compound	case	method	remark	quadrupole coupling C_Q of ¹⁷O [MHz]
low-density a-InGaZnO4 model with ρ = 5.53 g·cm⁻³	O atom (bonded to 2 In, 1 Ga and 1 Zn; 3.49 Å from the defect) at interstitial H (charge +1; as a hydroxyl; nearest metals Ga at 2.5 Å, In at 2.7 Å, In at 2.7 Å, In at 2.8 Å and Zn at 3.1 Å)	LAK on r2SCAN geometries	such values missed their lab check; a learned potential made the glass	2.65